triclinic cobalt fluoride (Co3F8) (P-1) was studied in r2SCAN+U, where its formation energy from the elements equals -2.17 eV/atom.

Within HSE06, cubic BaAgTiRuO6 (F-43m) is found to have a largest atomic magnetic moment of 1.53 μ_B, a saturation magnetization of 0.00 T and an energy change from FM to the most stable non-FM ordering of -89 meV per magnetic atom.

Within r2SCAN+D4, rhombohedral Li4BiSe2I3 (R3m) is found to have a volume of 28.8 Å³/atom.

monoclinic GdBO3 (gadolinium borate) (P2_1/c) was studied in r²SCAN, where its calculated energy band gap equals 4.74 eV.